First-principles data

DFT-r2SCAN gives Y₂Ni₂CGe₂ [C2/m, no. 12] a density of states N(E) averaged over approximately E_F ± 0.2 eV of 0.599 states/eV per atom.